{"compound": "monoclinic potassium lithium cadmium oxide (KLiCd3O4)", "space_group": "#8", "system": "at the lattice parameters of KLiZn3O4", "method": "HSE06", "remark": "doubtful: the result may have an error that comes from the set-up or the analysis", "mean radius of the first coordination shell around the cadmium site [Å]": 2.122}
{"compound": "monoclinic intermetallic La3Zn2Cd4", "space_group": "#12", "method": "PBEsol", "mean radius of the first coordination shell around the cadmium site [Å]": 3.109}
{"compound": "monoclinic lead cadmium telluride (PbCdTe2)", "space_group": "#12", "method": "r2SCAN", "mean radius of the first coordination shell around the cadmium site [Å]": 3.046}
{"compound": "monoclinic Cd4HfGeO8", "space_group": "#12", "method": "r2SCAN", "mean radius of the first coordination shell around the cadmium site [Å]": 2.264}
{"compound": "monoclinic intermetallic YCd4", "space_group": "#11", "system": "at the lattice parameters of YGa4", "method": "PBEsol", "remark": "doubtful: a label or description may not fit the structure that was computed", "mean radius of the first coordination shell around the cadmium site [Å]": 2.922}
{"compound": "triclinic Cd4Sn4PNAs6", "space_group": "#1", "system": "at the lattice parameters of Zn4Sn4PNAs6", "method": "PBEsol", "remark": "doubtful: the result may have an error that comes from the set-up or the analysis", "mean radius of the first coordination shell around the cadmium site [Å]": 2.478}
{"compound": "Sr2CdPBi", "space_group": "P21/m", "method": "r2SCAN", "mean radius of the first coordination shell around the cadmium site [Å]": 2.466}